Simulation summary

According to HSE, a sheet of SrGe2P2 in R-3m (1 layer) has a calculated smallest direct gap of 1.806 eV.
At the HSE12 level, a (010) slab of MgPb2SnSe4 in C2/m, #12 (10.4 Å slab) shows a calculated smallest direct gap of 1.049 eV.
According to HSE, the (010) surface of In5PAsSb3 in Imm2 (4.5 Å film) has a calculated smallest direct gap of 1.409 eV.
According to HSE, the (100) surface of MgCdS2 in Pna21 (3.5 Å film) has a calculated smallest direct gap of 3.857 eV.
At the HSEsol level, a (10-10) slab of ordered Sn0.5Ge0.5 in P63/mmc, #194 (H-terminated 11.2 Å slab) shows a calculated smallest direct gap of 0.935 eV.
According to r2SCAN+D4, a (010) slab of InGa4AlSb6 in Cm, #8 (6.5 Å slab) has a calculated smallest direct gap of 1.280 eV.
According to HISS+SOC, a (010) slab of ordered In0.8Ga0.2P0.8Sb0.2 in Imm2, #44 (6.3 Å slab) has a calculated smallest direct gap of 1.023 eV.
According to HISS, a (110) slab of Sr2ZnPAs in Cmc21, #36 (12.2 Å slab) has a calculated smallest direct gap of 1.429 eV.
According to rMS-RPBEl, a (0001) slab of Ca3InN3 in P63/m, #176 (12.5 Å slab) has a calculated smallest direct gap of 1.134 eV.
According to HSE, the (101) surface of RbSrCl2Br in P4/mbm (7.0 Å film) (remark: doubtful: the cells may differ in a second way, such as a distortion that only some of them made, so their differences needn't come from the stated change) has a calculated smallest direct gap of 5.422 eV.
According to HSE12, a (100) slab of Sr2Ca2Bi2S in I4/mmm, #139 (5.2 Å slab) has a calculated smallest direct gap of 1.684 eV.
At the HSE level, the (100) surface of CdZn2Te3 in Cmc21 (6.6 Å film) shows a calculated smallest direct gap of 3.012 eV.
At the HSE level, the (110) surface of ZnPo in F-43m (15.5 Å film) shows a calculated smallest direct gap of 1.123 eV.
At the PBE0@PBE level, a (001) surface slab of zirconium dioxide (thickness ≈ 8 Å, S substituted for the outermost O) shows a calculated smallest direct gap of 3.865 eV.
According to GGA-PBEsol, a (111) surface slab of Fr2PtI6 (film thickness ~13 Å, plane indexed on the ordered lattice, Rb replacing the outermost Fr atoms) has a calculated smallest direct gap of 0.748 eV.
At the r²SCAN level, lanthana in R-3c, #167 shows a calculated smallest direct gap of 4.488 eV. Experiment gives La2O3 (C-form, Ia-3) an optical gap of 5.6 eV (film, onset of strong absorption, UV absorption edge).
At the HSE level, a (110) slab of Cs2RbGaF6 in Fm-3m, #225 (9.7 Å slab) shows a calculated smallest direct gap of 6.906 eV.
At the HSE level, a (11-20) slab of ordered ZnS0.25Se0.5Te0.25 in R3m, #160 (6.0 Å slab) shows a calculated smallest direct gap of 2.858 eV.
At the HSE level, NaLuO2 in R-3m, #166 shows a calculated smallest direct gap of 5.604 eV.
At the r²SCAN level, a (100) surface slab of RbCaSb (thickness ≈ 11 Å, Sr substituted for the outermost Ca) shows a calculated smallest direct gap of 1.258 eV.
At the HISS level, the (110) surface of CaPtH4 in Immm (12.0 Å film) shows a calculated smallest direct gap of 3.555 eV.
According to rVV10, a 2D sheet of BiRhBr6 in C2, #5 (1 ML) has a calculated smallest direct gap of 1.523 eV.
According to HLE17, Ga2Al3As3Sb2 in Imm2 has a calculated smallest direct gap of 0.907 eV.
At the HSE level, a (010) slab of RbAu2PSe4 in I222, #23 (16.0 Å slab) shows a calculated smallest direct gap of 2.533 eV.
At the r²SCAN level, the (11-20) surface of KZnSb in P-6m2 (6.7 Å film) shows a calculated smallest direct gap of 1.013 eV.
At the WC level, a (110) slab of Ga2GeTe in I-42d, #122 (12.6 Å slab) shows a calculated smallest direct gap of 0.665 eV.
According to r2SCAN+D3(BJ)-ATM, a (100) slab of Ba4SbTe2Cl in I4/mmm, #139 (6.9 Å slab) has a calculated smallest direct gap of 1.179 eV.
According to HSE, a (001) slab of tin sesquiselenide in Pnma, #62 (21.4 Å slab) has a calculated smallest direct gap of 0.998 eV.
At the HSEsol level, a (100) slab of ordered Si0.5Sn0.5 in Pnnm, #58 (H-terminated 12.0 Å slab) shows a calculated smallest direct gap of 1.726 eV.
According to mBEEF, a (100) slab of CuSn2GaO4 in C2/m, #12 (11.3 Å slab) has a calculated smallest direct gap of 1.593 eV.
At the HSE level, a (100) slab of Ga3NP2 in I-4m2, #119 (7.3 Å slab) shows a calculated smallest direct gap of 1.377 eV.
At the GGA-PBEsol level, the (110) surface of MgCN2 in I-42d (6.3 Å film) shows a calculated smallest direct gap of 4.422 eV.